Simulation summary

According to r²SCAN, BiOF (Pbcm) has a splitting of the top two valence bands of 0.28 eV. According to r²SCAN+rVV10, C5H12AlN (P2_1/c) has a splitting of the top two valence bands of 0.26 eV. At the r²SCAN level, Na2O4RhTl (P2/m) shows a splitting of the top two valence bands of 0.41 eV. At the r²SCAN level, AgPt2Se3 (P-3m1) shows a splitting of the top two valence bands of 0.16 eV. According to r²SCAN+rVV10, InMgScTe3 (Cmcm) has a splitting of the top two valence bands of 0.06 eV. At the r²SCAN level, BaO8P2Zn2 (R-3) shows a splitting of the top two valence bands of 0.00 eV. At the r²SCAN+rVV10 level, BiIRaSr (R3m) shows a splitting of the top two valence bands of 0.00 eV. At the r²SCAN+rVV10 level, AsCs2S5 (P-1) shows a splitting of the top two valence bands of 0.23 eV. At the r²SCAN+rVV10 level, strontium indium sulfide (Cccm) shows a splitting of the top two valence bands of 0.00 eV. According to r²SCAN+rVV10, C11H21O2P (P-1) has a splitting of the top two valence bands of 0.04 eV. According to r²SCAN+rVV10, C4H4N6O4 (P2_1/c) has a splitting of the top two valence bands of 0.00 eV. At the r²SCAN+rVV10 level, Cl5Rb3Zn (I4/mcm) shows a splitting of the top two valence bands of 0.00 eV. At the r²SCAN+rVV10 level, Ag2S3SeSnSr (P1) shows a splitting of the top two valence bands of 1.92 eV. At the r²SCAN+rVV10 level, C14H8N2O4 (Pc) shows a splitting of the top two valence bands of 0.00 eV. According to r²SCAN, orthorhombic ZnGeN2 (Pna21) has a splitting of the top two valence bands of 0.00 eV. At the r²SCAN level, In3Na3O8Sn (R-3m) shows a splitting of the top two valence bands of 0.00 eV.